compound  space group  system  method  remark  formation enthalpy [eV]
rock salt lead sulfide  -  neutral Pb monovacancy, 32-atom cell, S-rich  GGA-PBE  -  1.38
zinc silicate-II  -  neutral Si monovacancy, 28-atom cell, from the pure elements  GGA-PBE  -  14.04
half-Heusler TiCoAs  -  neutral As monovacancy, 24-atom cell, from the pure elements  GGA-PBEsol  -  5.71
AgScS₂  R3m, No. 160  neutral Sc monovacancy, 28-atom cell, from the pure elements  GGA-PBE  -  7.43
ordered Zr₀.₂₅Ti₀.₇₅O₂  C222, No. 21  neutral Ti monovacancy (site 1 of 2), 36-atom cell, from the pure elements  optB88-vdW  doubtful: it includes the strain energy of another functional's geometry  14.29
HfZrSe2Te2  Pm  neutral Se interstitial, 24-atom cell, from the pure elements  PBE+D3(BJ)  -  1.78
MoSSe  P6̄m2, No. 187  neutral H interstitial defect, 24-atom cell, from the pure elements  SevenNet-l3i5+D3(BJ) (machine-learned potential)  -  1.79
ordered WSe₁.₂₅Te₀.₇₅  Pm, No. 6  neutral Se monovacancy (site 1 of 5), 24-atom cell, from the pure elements  DFT-LDA  doubtful: it includes the strain energy of another functional's geometry  3.80
MoTaTe4  P-6m2  neutral Te vacancy (next to 3 Mo), 24-atom cell, from the pure elements  revPBE  doubtful: it includes the strain energy of another functional's geometry  2.61
lead telluride  I4/mmm, No. 139  neutral Pb monovacancy, under +1% of biaxial strain in the (001) plane, 32-atom cell, Pb-rich  r2SCAN+rVV10  doubtful: it includes the strain energy of another functional's geometry  2.43
In₂GaP₃  P3m1, No. 156  neutral P monovacancy (site 6 of 6), 36-atom cell, from the pure elements  r2SCAN meta-GGA  -  3.63
InGaAl₂O₆  Cm, No. 8  neutral O monovacancy (site 3 of 6), 30-atom cell, from the pure elements  GGA-PBE  -  3.68
BaLaAl₂Si₂  P6/mmm, No. 191  neutral Si monovacancy, 36-atom cell, from the pure elements  GGA-PBEsol  -  0.52
CdHg2SeTe2  P3m1  neutral Cd vacancy, 24-atom cell, from the pure elements  GGA-PBE  -  2.35
VTaSe₄  P6̄m2, No. 187  neutral vanadium monovacancy, 24-atom cell, from the pure elements  DFT-LDA  doubtful: it includes the strain energy of another functional's geometry  3.70
Cs₂SiAs₂  Ibam, No. 72  neutral As antisite on the Si site, 30-atom cell, from the pure elements  MACE-MPA-0+D3(BJ) (machine-learned potential)  -  1.22